Computed values

Within r2SCAN molecular dynamics, the recoil ejection of Ti from the surface of bare TiN(111), ending in Ti (kick along the outward normal to the Ti atom, which has 3 Ti-N bonds to the surface and is outermost, 0.93 nm² cell at 0 K, one trajectory after a recoil of 7.34 eV) is found to have a net upward shift of the titanium atom 9.78 fs into the trajectory of 0.52 angstrom, a net upward shift of the titanium atom 21.21 fs into the trajectory of 1.05 angstrom, a net upward shift of the titanium atom 34.05 fs into the trajectory of 1.59 angstrom, a net upward shift of the titanium atom 45.49 fs into the trajectory of 2.03 angstrom, a net upward shift of the titanium atom 60.27 fs into the trajectory of 2.57 angstrom and a net upward shift of the titanium atom 73.88 fs into the trajectory of 3.01 angstrom.